Computed values

Formula	Space group	System	Method	Remark	Result
alpha-aluminum(III) oxide	-	O(i)–O(i) complex, charge 0, C2 symmetry, local vibrational mode: the 3rd highest of 4 found about its light atoms, mostly of atoms other than the defect's O and O	HSE06 at r2SCAN's lattice	its lab check passed, but had no case like this; the structure may be metastable in r2SCAN	harmonic wavenumber 930 cm-1
one Li atom on a free-standing trigonal-prismatic (1H) MoS2 monolayer with two adjacent S top-bottom pairs missing	-	-	r2SCAN+rVV10	this method missed its lab check	binding energy (at its deepest site, against the free atom, positive if bound) 3.01 eV; energy relative to the free atom (at the transition state for passing through) -0.55 eV; energy relative to bulk Li (at its deepest site) -1.39 eV; energy relative to bulk Li (at the transition state for passing through) 1.07 eV; energy relative to an adatom on the pristine sheet (at its deepest site) -1.11 eV; energy relative to an adatom on the pristine sheet (at the transition state for passing through) 1.36 eV
rutile (titanium(IV) oxide)	-	P(i)	DD-RSH-CAM	a lower state may be missing; an unsure finite-size correction; this method missed its lab check on levels	zero phonon line (hole capture at charge +4) 3.80 eV; relaxation energy (hole capture at charge +4) 1.41 eV; mean phonon energy (hole capture at charge +4) 83 meV; lower bound on the Huang Rhys factor (hole capture at charge +4) 17.0; classical barrier to nonradiative capture (hole capture at charge +4) 1.01 eV; emission peak if radiative (hole capture at charge +4) 2.39 eV
bare Ru(0001)	-	reaction Ru(tmm)(CO)3 → Ru(tmm)(CO)2* + CO* (Ru(tmm)(CO)3 = tricarbonyl(trimethylenemethane)ruthenium) at a full inhibitor layer of aniline (bound by aniline → C6H6N* + ½ H2; 1.9 per nm²), less one molecule per cell,, 1.57 nm² cell	optB88-vdW//r2SCAN+rVV10	not checked against measurements	transition-state energy (relative to the separated reactants) -3.19 eV; activation barrier (from the adsorbed state) -0.01 eV; shift of the transition-state energy by the inhibitor (inhibited less uninhibited surface, each at its best site) -0.04 eV; reaction energy (from the separated reactants to the adsorbed products) -3.38 eV
stepped Si(001)-(2×1) with rebonded SB steps, H-terminated except at the reaction site	-	reaction GeH3CH3(g) → GeH2CH3* + H* (dissociative adsorption) at two neighbouring rebonded atoms at a step's foot (bare Si and bare Si), 4.73 nm² simulation cell	rev-vdW-DF2//r2SCAN+rVV10	not checked against measurements	adsorption energy before reaction (negative if bound) -0.59 eV; reaction energy (from the separated reactants to the product) -2.66 eV
GaAs (gallium monoarsenide)	No. 216	ordered Si-for-As substitution (1 per 8 As sites), Ga8As7Si (F-43m), uncharged cell, stretched in the [111] direction with all other strains free to relax	r²SCAN	-	transverse strain (along [1-10], at 1% tensile strain) -0.2 %; transverse strain (along [1-10], at 2.5% tensile strain) -0.6 %; transverse strain (along [1-10], at 5% tensile strain) -1.0 %; transverse strain (along [1-10], at 7.5% tensile strain) -1.4 %; transverse strain (along [1-10], at 10% tensile strain) -1.6 %; transverse strain (along [1-10], at 12.5% tensile strain) -1.9 %
organosilicate glass (SiCOH) with CH2 as a quarter of its bridges (modelled as Si32C16O48H32)	-	reaction Si-O + HBr → Si-Br + H-O of one molecule with one Si-O bond, at one 1.62 Å bond picked for a low product, with the attacked Si bonded to 4 O, and the leaving O to 2 Si at an angle of 131° to the bond, at the transition state	r2SCAN+rVV10	the glass is a bond-switching model; the highest of 2 saddles	distance from the attacked Si to the leaving O 1.77 Å; distance from the attacked Si to the molecule's Br 2.62 Å; distance from the molecule's Br to the transferred H 3.28 Å; distance from the leaving O to the transferred H 1.00 Å
wurtzite Al0.67Sc0.33N with Mg on 4.17% of the cation sites and O on 4.17% of the anion sites	-	stress-free, one quasi-random Al30Sc16Mg2N46O2 cell, lowest unconstrained path found for polarization reversal in 48 formula units	r2SCAN+rVV10	not checked against measurements	switching barrier 60.6 meV per formula unit